Computed values

the gas-phase dissociation Ru(allyl)2(CO)2 → Ru(allyl)(CO)2 + allyl; PBE0-D3(BJ)//ωB97X-D3(BJ) (remark: not checked against measurements); BDE at 0 K: 2.28 eV
Ru (0001), bare, reaction [C2H2O2]H* + RuO4 → [C2H2O2]ORuO2(OH)* at a full inhibitor layer of acetic acid (bound by AcOH → C2H3O2* + ½ H2; 7.6 per nm²), 1.57 nm² cell; optB88-vdW//r²SCAN+rVV10 (remark: not checked against measurements); reaction energy from the separated reactants to the adsorbed products: -0.97 eV
low quartz (SiO$_2$), iron-on-silicon substitution ($\mathrm{Fe_{Si}}$), charge -2, spin 2, about C2 symmetry, nucleus: O with 2 Si at 1.59 to 1.63 Å, 4.44 Å from the atom with the most spin, mean of 2 alike; PBEsol on HSE06 geometries; a$_{iso}$(¹⁷O): -1.10 MHz; ¹⁷O dipolar hyperfine coupling T (A∥ = a$_{iso}$ + 2T): -0.17 MHz; ¹⁷O NQCC: -4.96 MHz; integrated spin magnetization in the atom's Voronoi volume: 0.003 electrons
tetragonal P42/nmc HfO$_2$ with Ti substituting 6.25% of the cations, clamped to the polar phase's (001) plane at -1% biaxial strain, in its own lowest orientation, one quasi-random Hf30Ti2O64 cell; r²SCAN (remark: not checked against measurements; the tetragonal cell is distorted, and is tetragonal only on average); average high-frequency dielectric constant ε$_∞$: 4.79